## one Rh atom on free-standing graphene with a six-atom hole (one ring) whose 6 rim atoms each carry one F, where it lands
r²SCAN+rVV10 results
remark: this method missed its lab check
out-of-plane distance from the center plane of the sheet: 1.88 angstrom

## one Ni atom on free-standing pristine graphene, at the transition state for passing through
r²SCAN+rVV10 results
out-of-plane distance from the center plane of the sheet: 0.00 angstrom
Bader partial charge of nickel: 0.79 e
shortest Ni–C distance d_min: 1.82 angstrom
distortion energy of the sheet: 13.56 eV

## one Mo atom on a free-standing pristine HfSe₂ monolayer with the octahedral 1T structure, at its landing site
r²SCAN+rVV10 results
remark: this method missed its lab check
out-of-plane distance from the center plane of the sheet: 2.19 angstrom

## In single atom on free-standing graphene with a V_C defect whose 3 nearest-neighbour atoms are substituted by N, at its landing site
r²SCAN+rVV10 results
remark: this method missed its lab check
out-of-plane distance from the center plane of the sheet: 1.90 angstrom

## one Ar atom on free-standing monolayer h-BN with a triangular nine-atom hole (six B and three N) whose 9 rim atoms each carry one H, physically adsorbed
r²SCAN+rVV10 results
vertical distance from the central plane of the sheet: 1.76 angstrom
lateral distance from the defect center: 1.02 angstrom
AIM atomic charge q(Ar): 0.00 e
distance from the guest Ar to the nearest H atom in the sheet: 2.87 angstrom
distance from the guest Ar to the nearest N atom in the sheet: 3.49 angstrom
largest sheet-atom displacement: 0.04 angstrom

## one Pd atom on free-standing monolayer 1T-TiS2 with two S vacancies, one in each face and as close as they can be, at the transition state for passing through
r²SCAN+rVV10 results
out-of-plane distance from the center plane of the sheet: 1.47 angstrom
Bader partial charge of palladium: -0.25 e
Hirshfeld moment on Pd: 0.18 μ_B
spin moment of the whole cell (N↑ − N↓): 3.95 μ_B
shortest Pd–S distance d_min: 2.42 angstrom
shortest Pd–Ti distance d_min: 2.52 angstrom

## Sc on free-standing 1L h-BN with a V_B whose 3 under-coordinated rim atoms are replaced by O, at the highest point of the minimum-energy path through the sheet
r²SCAN+rVV10 results
out-of-plane distance from the center plane of the sheet: 1.20 angstrom
Bader partial charge of scandium: 1.07 e
Hirshfeld moment on Sc: 1.30 μ_B
spin moment of the whole cell (N↑ − N↓): 1 μ_B
shortest Sc–O distance d_min: 1.99 angstrom
shortest Sc–B distance d_min: 2.58 angstrom

## one zirconium atom on a free-standing, defect-free hexagonal BN monolayer, at the highest point of the minimum-energy path through the sheet
r²SCAN+rVV10 results
out-of-plane distance from the center plane of the sheet: 0.17 angstrom
Bader partial charge of zirconium: 1.76 e
Hirshfeld moment on Zr: 0.59 μ_B
spin moment of the whole cell (N↑ − N↓): 0 μ_B
shortest Zr–N distance d_min: 2.03 angstrom
shortest Zr–B distance d_min: 2.16 angstrom

## one Ag atom on free-standing monolayer h-BN with a single B vacancy, at 4% biaxial tension, at the highest point of the minimum-energy path through the sheet
r²SCAN+rVV10 results
out-of-plane distance from the center plane of the sheet: 0.00 angstrom
Bader partial charge of silver: 0.81 e
Hirshfeld moment on Ag: 0.59 μ_B
spin moment of the whole cell (N↑ − N↓): 2 μ_B
shortest Ag–N distance d_min: 1.93 angstrom
distortion energy of the sheet: 0.56 eV

## Rh adatom on freestanding 1H-MoS₂ (monolayer, ε = 4% biaxial tension) with one S vacancy on each side, nearest to each other, at its landing site
r²SCAN+rVV10 results
remark: this method missed its lab check
out-of-plane distance from the center plane of the sheet: 1.53 angstrom

## one Cu atom on suspended graphene with a C mono-vacancy under 6% tensile biaxial strain, at its landing site
r²SCAN+rVV10 results
remark: this method missed its lab check
out-of-plane distance from the center plane of the sheet: 0.62 angstrom

## one Na atom on free-standing monolayer h-BN with a single B vacancy, at 2% biaxial tension, at its landing site
r²SCAN+rVV10 results
remark: this method missed its lab check
out-of-plane distance from the center plane of the sheet: 1.77 angstrom

## lone In adatom on a suspended 1H-MoS₂ sheet, one layer thick, with a 21.8° tilt boundary of pentagons and heptagons with Mo-Mo bonds, at its landing site
r²SCAN+rVV10 results
remark: this method missed its lab check
out-of-plane distance from the center plane of the sheet: 3.14 angstrom

## one K atom on suspended single-layer 1T-ZrS₂ with a closest-spaced pair of V_S, one per face, at the global minimum of the potential energy surface
r²SCAN+rVV10 results
out-of-plane distance from the center plane of the sheet: 3.33 angstrom
Bader partial charge of potassium: 0.90 e
Hirshfeld moment on K: 0.00 μ_B
spin moment of the whole cell (N↑ − N↓): 1 μ_B
shortest K–S distance d_min: 3.17 angstrom
shortest K–Zr distance d_min: 3.91 angstrom

## one O atom on free-standing pristine monolayer 1H-MoS2, where it lands
r²SCAN+rVV10 results
vertical distance from the central plane of the sheet: 2.93 angstrom
AIM atomic charge q(O): -1.16 e
magnetic moment in the PAW sphere of O: 0.00 μB
distance from the guest O to the nearest S atom in the sheet: 1.47 angstrom
largest sheet-atom displacement: 0.11 angstrom
magnetic moment from the integrated net spin density: 0.00 μ_B

## Sb adatom (single atom) on defect-free freestanding graphene, at its landing site
r²SCAN+rVV10 results
remark: this method missed its lab check
out-of-plane distance from the center plane of the sheet: 3.62 angstrom

## isolated Cu atom on substrate-free 1H-WS₂ single layer with a through-thickness S divacancy, one S atom missing from each face at the same lateral site, at the highest point of the minimum-energy path through the sheet
r²SCAN+rVV10 results
out-of-plane distance from the center plane of the sheet: 0.00 angstrom
Bader partial charge of copper: -0.61 e
Hirshfeld moment on Cu: 0.04 μ_B
spin moment of the whole cell (N↑ − N↓): 1 μ_B
shortest Cu–W distance d_min: 2.17 angstrom
distortion energy of the sheet: 4.14 eV

## single Ag adatom on free-standing pristine monolayer 1H-MoS₂ under 4% biaxial tensile strain, at its landing site
r²SCAN+rVV10 results
remark: this method missed its lab check
out-of-plane distance from the center plane of the sheet: 3.17 angstrom

## one Ru atom on suspended single-layer 1T-TiS₂ with a closest-spaced pair of V_S, one per face, at its landing site
r²SCAN+rVV10 results
remark: this method missed its lab check
out-of-plane distance from the center plane of the sheet: 1.56 angstrom

## one Sb atom on defect-free freestanding single-layer GaSe, at the highest point of the minimum-energy path through the sheet
r²SCAN+rVV10 results
out-of-plane distance from the center plane of the sheet: 0.61 angstrom
Bader partial charge of antimony: -0.34 e
Hirshfeld moment on Sb: 0.23 μ_B
spin moment of the whole cell (N↑ − N↓): 1 μ_B
shortest Sb–Ga distance d_min: 2.52 angstrom
distortion energy of the sheet: 4.95 eV

## one Au atom on free-standing graphene with a divacancy rebuilt as three pentagons and three heptagons, where it lands
r²SCAN+rVV10 results
remark: this method missed its lab check
out-of-plane distance from the center plane of the sheet: 2.23 angstrom

## one Hf atom on free-standing monolayer 1H-MoS2 with a 21.8° tilt boundary of pentagons and heptagons, with Mo-Mo bonds, at the transition state for passing through
r²SCAN+rVV10 results
out-of-plane distance from the center plane of the sheet: 0.44 angstrom
Bader partial charge of hafnium: 1.71 e
Hirshfeld moment on Hf: 0.12 μ_B
spin moment of the whole cell (N↑ − N↓): 2 μ_B
shortest Hf–S distance d_min: 2.45 angstrom
shortest Hf–Mo distance d_min: 2.62 angstrom

## one Ga atom on free-standing pristine monolayer 1H-MoS2, where it lands
r²SCAN+rVV10 results
remark: this method missed its lab check
out-of-plane distance from the center plane of the sheet: 3.42 angstrom

## Ti on free-standing 1L h-BN with a V_B whose 3 under-coordinated rim atoms are replaced by O, at its landing site
r²SCAN+rVV10 results
remark: this method missed its lab check
out-of-plane distance from the center plane of the sheet: 1.04 angstrom

## Sb single atom + 2 V_Se2 (adjacent columns) in free-standing 1H-MoSe₂ monolayer, at its landing site
r²SCAN+rVV10 results
remark: this method missed its lab check
out-of-plane distance from the center plane of the sheet: 1.89 angstrom